compound & space group & case & functional & remark & result \\
\hline
monoclinic hafnium oxide & - & Mg–F defect pair (Mg_Hf–F_O), charge 0, spin 1/2, on the O site with 3 Hf at a mean 2.08 Å, about C1 symmetry, nucleus: Hf with 7 O at 2.03 to 2.22 Å, 2.17 Å from the atom with the most spin & DD-PBE0 on HSE06 geometries & this charge is never the stable one & Voronoi spin population of the atom -0.011 electrons \\
4H-SiC & P63mc & Cl on C's site next to Ga on Si's site, 4H polytype, charge +1, spin 1/2, on the hexagonal site of C and the hexagonal site of Si, about Cs symmetry, nucleus: Si with 4 C at 1.88 to 1.90 Å and 1 Si at 2.63 Å, 2.63 Å from the atom with the most spin, mean of 2 alike & hybrid DFT (HSE06) & - & Voronoi spin population of the atom 0.052 electrons; s-orbital spin population in the atom's PAW sphere 0.003 electrons; site-projected net spin of p character (PAW sphere) 0.002 electrons; N_d↑ − N_d↓ in the atom's PAW sphere 0.013 electrons \\